DFT results

When a two-layer WSSe stack with atomic planes Se, W, S, S, W, Se from bottom to top, in AbA AbA stacking (out-of-plane pressure of 4 GPa, stacking labeled bottom to top, anions in uppercase) is calculated with r2SCAN+rVV10 (remark: not checked against measurements), the energy (enthalpy) relative to AbA BcB stacking is 201.57 meV per unit cell and the interlayer spacing between the facing atomic planes is 3.321 Å.